compound  symmetry  system  theory  remark  result
Si₃N₄/Al₀.₂₅Ga₀.₇₅N (polar faces)  -  Al atom (bonded to 3 N at 1.76 to 1.89 Å; 2.2 Å from the defect's centre; 1.0 Å into the Al0.25Ga0.75N from the interface at the N face (000-1) of Al0.25Ga0.75N) at an N vacancy (charge +3; 3.3 Å into the Al0.25Ga0.75N from the interface at the N face (000-1) of Al0.25Ga0.75N) in a stack  r2SCAN ΔSCF on HSE06 geometries  atoms' shifts narrowly missed their lab check; one small model of the interface; the frozen core made Al's shifts 12% off in test molecules; not converged with the cell's size  ΔBE(Al 2p) vs. the interior average of defect-free Al₀.₂₅Ga₀.₇₅N 1.07 eV
all-amorphous Al₂O₃-on-InGaZnO₄ stack  -  Al atom (bonded to 5 O at 1.75 to 2.06 Å; 2.1 Å from the defect's centre; 5.1 Å into the amorphous Al2O3 from the interface) at an O vacancy (charge +2; 4.3 Å into the amorphous Al2O3 from the interface) in a stack  PBEsol ΔSCF on HSE06 geometries  atoms' shifts narrowly missed their lab check; one small model of the interface; includes a wider rearrangement of the stack; the frozen core made Al's shifts 12% off in test molecules  ΔBE(Al 2p) vs. the interior mean of defect-free amorphous Al₂O₃ 0.50 eV; initial-state contribution to the Al 2p core-level shift relative to the mean line position inside defect-free amorphous Al₂O₃ 0.54 eV; Al 2p binding energy shift arising from final-state effects, relative to the average line inside the amorphous Al₂O₃ in the absence of the defect -0.04 eV
Al₂O₃/Al₀.₂₅Ga₀.₇₅N(0001)  -  Al atom (bonded to 3 N at 1.87 to 1.89 Å and 1 S at 2.24 Å; bonded to the added S; 1.7 Å into the Al0.25Ga0.75N from the interface at the N face (000-1) of Al0.25Ga0.75N) at an N dangling bond (backed by two Ga and one Al) with S in place of the N (charge 0; 0.6 Å into the Al0.25Ga0.75N from the interface at the N face (000-1) of Al0.25Ga0.75N) in a stack  HSE06 ΔSCF  atoms' shifts narrowly missed their lab check; one small model of the interface; the glass has partly ordered; the frozen core made Al's shifts 12% off in test molecules  ΔBE(Al 2p) vs. the interior average of defect-free Al₀.₂₅Ga₀.₇₅N 0.21 eV
carbon  Fd3̄m  Al_C–S_C complex, charge +1, atom: Al with 6 C at 1.73 to 2.16 Å and 1 S at 2.06 Å, part of the defect  PBEsol ΔSCF on r2SCAN geometries  such values missed their lab check, which had only other elements; one k-point can split like atoms by about 0.3 eV  Al 2p XPS chemical shift vs. Al on the C site (q = -1) 3.25 eV
amorphous Al2O3 on amorphous In3GaZn2O8  -  Al atom (bonded to 4 O at 1.80 to 2.18 Å and 1 S at 2.33 Å; bonded to the added S; 1.5 Å into the amorphous Al2O3 from the interface) at an O vacancy with added S (charge 0; 0.4 Å into the amorphous Al2O3 from the interface) in a stack  PBEsol ΔSCF on HSE06 geometries  atoms' shifts narrowly missed their lab check; one small model of the interface; includes a wider rearrangement of the stack; the frozen core made Al's shifts 12% off in test molecules  ΔBE(Al 2p) vs. the interior mean of defect-free amorphous Al₂O₃ 0.33 eV; initial-state contribution to the Al 2p core-level shift relative to the mean line position inside defect-free amorphous Al₂O₃ 0.62 eV; Al 2p binding energy shift arising from final-state effects, relative to the average line inside the amorphous Al₂O₃ in the absence of the defect -0.29 eV
Al₂O₃ (amorphous) on Ga₂O₃(2̄01) (β phase)  -  Al atom (bonded to 5 O at 1.77 to 1.91 Å; 1.7 Å from the defect's centre; 4.1 Å into the amorphous Al2O3 from the interface) at an O vacancy (charge +2; 2.6 Å into the amorphous Al2O3 from the interface) in a stack  r2SCAN ΔSCF on HSE06 geometries  atoms' shifts narrowly missed their lab check; one small model of the interface; the glass has partly ordered; includes a wider rearrangement of the stack; the frozen core made Al's shifts 12% off in test molecules  ΔBE(Al 2p) vs. the interior mean of defect-free amorphous Al₂O₃ 0.88 eV
all-amorphous Al₂O₃-on-InGa₃Zn₂O₈ stack  -  Al atom (bonded to 5 O at 1.81 to 2.11 Å; 2.0 Å from the defect's centre; 2.5 Å into the amorphous Al2O3 from the interface) at an O vacancy (charge 0; 1.9 Å into the amorphous Al2O3 from the interface) in a stack  r2SCAN ΔSCF on HSE06 geometries  atoms' shifts narrowly missed their lab check; one small model of the interface; the frozen core made Al's shifts 12% off in test molecules  Al 2p binding energy shift with respect to the same atom without the defect 0.53 eV
amorphous Al₂O₃ film on bixbyite-phase In₂O₃(001)  -  Al atom (bonded to 5 O at 1.74 to 2.03 Å; 3.8 Å from the defect's centre; 1.4 Å into the amorphous Al2O3 from the interface) at an O vacancy with 2 N in place of 2 O beside it (charge +4; 0.9 Å into the amorphous Al2O3 from the interface) in a stack  HSE06 ΔSCF  atoms' shifts narrowly missed their lab check; one small model of the interface; includes a wider rearrangement of the stack; atoms move off their sites; the frozen core made Al's shifts 12% off in test molecules  Al 2p binding energy shift with respect to the same atom without the defect 1.38 eV